Simulation summary

| Crystal | System | Functional | Remark | Final-state energy, EFS, with the bare neutral dangling bond and H2O in the gas phase as the energy zero [eV] |
|---|---|---|---|---|
| a Si dangling bond (backed by one Ge, one O and one Si) near the interface of HfO2/SiO2 on Si0.75Ge0.25(001) strained to Si | 0.6 Å into the Si0.75Ge0.25 from interface 1, the upper (001) face of Si0.75Ge0.25 against SiO2, total charge 0, reaction: Si• + H2O → Si-OH + H | RPBE | one path at one site in one model; the released atom ends up bonded, not free; an end point may not be fully relaxed; the products have a lower arrangement; not checked against measurements | 0.36 |
| Si dangling-bond defect with O_3 back-bonding near the interface of nitrided SiO2 on Si0.75Ge0.25(110) under strain to Si | 6.1 Å into the amorphous SiO2 from interface 1, total charge 0, reaction: Si• + H2O → Si-OH + H | r²SCAN | one path at one site in one model; the bonds that change differ from those named; only one step of a longer route, starting from an intermediate; the products have a lower arrangement; not checked against measurements | -0.67 |